Computed values

formula & space group & theory & result \\
\hline
Cs2Pb2S3 & P21/c, monoclinic & r2SCAN+rVV10 shifted to the HSE06 gap & refractive index at long wavelengths 2.38; electronic permittivity 5.68; refractive index at 589 nm 2.68; birefringence at long wavelengths 0.209; birefringence at 589 nm 0.354; onset of direct absorption at 1 per μm 2.33 eV \\
CmPd3 & Pm-3m, cubic & r2SCAN meta-GGA & mean Bader basin volume (Cm) 17.2 Å³; mean Bader basin volume (Pd) 17.9 Å³ \\
NaLi2TaSe4 & P-42m & r2SCAN+rVV10 & field gradient Vzz (Na) -1.02 ×10²¹ V/m²; field gradient's asymmetry (Na) 0.00; quadrupole coupling size (Na) 2.57 MHz; highest NQR line (Na) 1.28 MHz; field gradient Vzz (Li) -0.047 ×10²¹ V/m²; field gradient's asymmetry (Li) 0.54 \\
Li2MgN2H2 & Pbcn, orthorhombic & r2SCAN meta-GGA & energy above hull 0.0 meV/atom; cohesive energy 3.42 eV/atom; density 1.80 g/cm³ \\
Zr3AuAl3Si2 & P-62m & r2SCAN meta-GGA & plasma frequency 2.04 eV; rms Fermi velocity 2.13 ×10⁵ m/s; resistivity times mean free path 31.6 ×10⁻¹⁶ Ω m²; lowest plasma frequency 1.98 eV; highest plasma frequency 2.14 eV; resistivity times mean free path along best axis 25.2 ×10⁻¹⁶ Ω m² \\
C17H16ClN2O2P & P-1 & HSE06 hybrid DFT & theoretical least direct gap 3.79 eV; theoretical band gap with spin-orbit coupling 3.66 eV \\
Y6BiAs2P3 & C2/m, monoclinic & r2SCAN meta-GGA & absorption of a small sphere in water (400 to 700 nm) 12 μm²/μm³; absorption of a small sphere in water (700 to 1350 nm) 4.6 μm²/μm³ \\
SrHAt & P4/nmm, tetragonal & r2SCAN + SOC & valence spin splitting 0.00 meV; valence spin splitting coefficient α 0.00 eV Å; conduction spin splitting 0.00 meV; conduction spin splitting coefficient α 0.00 eV Å \\